We ran r2SCAN, with a whole hole on Hf<sub>2</sub>AlN MAX phase (element: N, hole: whole) and found that its first inflection point of the N K-edge with a full core hole is 398.3 eV, its full-core-hole first-peak position in N 1s XAS is 398.9 eV, its σ<sub>abs</sub> at the first N K-edge XAS peak (FCH) is 1.595 Mb and its position of the most intense feature in the nitrogen K-edge spectrum calculated with a full 1s hole is 398.9 eV.